A carbon-for-antimony substitution (C_{Sb}) in half-Heusler CoSbTi (F-43m) (under the most favorable growth conditions for the defect) was studied in r²SCAN with HSE06 band edges, where its defect formation energy at the valence band maximum (q = +3) equals 3.78 eV, its defect formation energy at the valence band maximum (q = +2) equals 4.31 eV, its defect formation energy at the valence band maximum (q = +1) equals 4.52 eV, its defect formation energy at the valence band maximum (q = 0) equals 4.98 eV and its defect formation energy at the valence band maximum (q = -1) equals 5.47 eV.